DFT results

DFT-LDA run on MnV2O6 (C2/m), on the lattice of CoV2O6 finished: maximum local spin moment = 3.915 μ_B
GGA-PBE run on ordered Sn₀.₅Ge₀.₅O₂ (I4̄m2) finished: a-axis length = 3.911 Å, c lattice constant = 9.799 Å, ρ = 5.657 g/cm^3, mean nearest-neighbor separation = 1.945 Å